With DFT (r2SCAN), we obtain for La<sub>2</sub>NCl (space group #166) a theoretical band gap of 0.00 eV. With hybrid DFT (HSE06), we obtain for InCa<sub>2</sub>Sr<sub>2</sub>Sb (space group #11) a theoretical band gap of 0.06 eV. With hybrid DFT (HSE06), we obtain for Be<sub>4</sub>P<sub>2</sub>Te (space group #119) a theoretical band gap of 1.38 eV. With GW (G0W0 from r2SCAN), we obtain for Cd2SiTe4 (space group I-4) a theoretical band gap of 2.10 eV.